| Crystal | Case | Theory | Remark | a_iso(⁸⁷Sr) [MHz] | b(⁸⁷Sr) (hyperfine convention A∥ = a + 2b) [MHz] |
|---|---|---|---|---|---|
| antiferrodistortive SrTiO3 | vacancy–Al defect pair (VO–AlTi), charge +2, spin 1/2, on the O site with 4 Sr and 2 Ti at a mean 2.49 Å, about C1 symmetry, nucleus: Sr with 12 O at 2.65 to 2.91 Å, 2.79 Å from the atom with the most spin | DD-PBE0 on HSE06 geometries | some of the distortion may be the host's own; the isotropic part lacks core polarization | 3.63 | 0.21 |